First-principles data

YB₃O₆ (Ibam), (011)-oriented surface, outermost layer O, subsurface O and B, from the bulk band edges by HSE06 => E_vac − E_VBM 8.90 eV
Sr₂MgReO₆ (I4/m), (001)-oriented surface, outermost layer half a plane of Sr₂O₂, subsurface MgReO₄ by r²SCAN => out-of-plane displacement of outer oxygen atoms (positive away from the slab centre) 0.02 Å, out-of-plane displacement of outer strontium atoms (positive away from the slab centre) -0.38 Å
HfZrO4 (Pc), W migration by the interstitial mechanism, ordered ferroelectric, charge +6 by HSE06 (remark: r2SCAN's barrier changed by -1.08 eV from the smaller supercell to the larger, so it may not be converged in the cell's size; In r2SCAN a form with the displaced host atom further from the guest, or the host further rearranged, lies up to 0.8 eV below the lowest compact form; The r2SCAN search in 96 sites also met a path whose top is at only about 2.0 eV) => ΔEm ([0 0 1] direction) 2.83 eV
A-type La₂O₃, complex formed by fluorine on the oxygen site and strontium on the lanthanum site by HSE06 => (1+/0) defect level above the top of the valence band 0.38 eV, (1+/0) defect level below the bottom of the conduction band 4.93 eV, (0/2−) defect level above the top of the valence band 5.15 eV, (0/2−) defect level below the bottom of the conduction band 0.16 eV
MgHg4S5 (I-4m2), S vacancy, site 2c at 0 0.5 0.25 by DD-RSH-CAM (remark: further charges may be stable) => (2+/0) defect level above the top of the valence band 1.15 eV, (2+/0) defect level below the bottom of the conduction band 0.07 eV
rutile MgF₂ (P4₂/mnm), lithium on the magnesium site by HSE06 (remark: further charges may be stable) => E_ZPL (electron capture, initial charge 0) 8.55 eV, relaxation energy for electron capture in charge state 0 1.67 eV, average phonon energy ⟨ħω⟩ for electron trapping at a defect of charge 0 55 meV, lower bound on the Huang–Rhys factor S for electron capture in charge state 0 30.7, classical electron capture barrier ΔEb (initial charge 0) 7.06 eV, photoluminescence peak energy for radiative recombination of a conduction-band electron with the defect in charge state 0 6.88 eV
ordered Cd₀.₅Zn₀.₅S (I-42d), (102)-oriented surface, outermost layer S, subsurface Cd₂Zn₂S₂, from the bulk band edges by HSE06 => electron affinity χ 4.12 eV
Bi₆GeTe₁₀ (R-3m), tellurium vacancy, multiplicity 6, Wyckoff letter c, fractional position 0, 0, 0.18 by r²SCAN+rVV10 with HSE06 band edges (remark: further charges may be stable) => photoluminescence linewidth at 300 K for recombination of a conduction-band electron with the defect in charge state +2 0.22 eV